| Formula | Case | Method | Remark | Length of the shortest silicon–nickel bond [Å] | Longest Si–Ni bond length [Å] | Bond length between surface Si and adsorbate O [Å] |
|---|---|---|---|---|---|---|
| clean (010) face of orthorhombic NiSi (Pnma, shortest axis b) | surface Si atom (bonded to 4 Ni, and to O of the adsorbate; 0.1 Å above the adsorbate-free surface's top heavy atom) beside reacted NO (split into N (on Ni and Si) and O (on Si)), surface coverage 0.89 nm⁻² | r²SCAN+rVV10 | the thin slab distorts; the surface is metastable, as it has a lower form; other products may be lower | 2.27 | 2.34 | 1.70 |